Calculated properties

When the (10-10) surface of Y3PTe2 (space group P-3m1) (t_film = 10.7 Å) is calculated with DFT-PBEsol, the workfunction is 3.37 eV.